Computed values

| compound | space group | theory | result |
|---|---|---|---|
| Co3InZr3 | Cmcm | DFT-r2SCAN | intrinsic coherence length ξ0 from r²SCAN 754 nm; clean-limit London penetration depth 77 nm; λ⟨ω²⟩ (r2SCAN) 138 meV²; ω_log (r2SCAN) 15.2 meV |
| Hf3Ge2 | P4/mbm | DFT-r2SCAN | intrinsic coherence length ξ0 from r²SCAN 411 nm; clean-limit London penetration depth (r2SCAN) 70 nm; λ⟨ω²⟩ (r2SCAN) 144 meV²; logarithmically averaged phonon energy ħω_log 14.2 meV |
| CoErTh | P21/m | DFT-r2SCAN | intrinsic coherence length ξ0 from r²SCAN 1121 nm; clean-limit London penetration depth (r2SCAN) 80 nm; λep⟨(ħω)²⟩ 51.6 meV²; ω_log (r2SCAN) 8.1 meV |
| Ga2MgZn | Pnma | DFT-r2SCAN | intrinsic coherence length ξ0 from r²SCAN 1182 nm; clean-limit London penetration depth (r2SCAN) 42 nm; λep⟨(ħω)²⟩ 116.8 meV²; ω_log (r2SCAN) 11.8 meV |